Simulation summary

Q: What does r²SCAN give for an O atom (bonded to 2 Ga and 1 Zn; 2.65 Å from the defect) at interstitial H (charge -1; as H on metal; nearest metals Zn at 1.7 Å, Zn at 1.8 Å, Ga at 3.0 Å, Ga at 3.0 Å and Zn at 3.2 Å) in InGaZnO<sub>4</sub> in the amorphous state (remark: not checked against measurements; a learned potential made the glass; usually not the lowest form at this charge; without the cell's charged background, about 0.2 eV higher per unit of positive charge; with the core hole its sign may differ)?
A: The initial-state O 1s core-level shift (CLS) from the mean O binding energy in the defect-free film is 0.21 eV and the defect-induced initial-state shift in the O 1s binding energy of the same atom is -0.20 eV.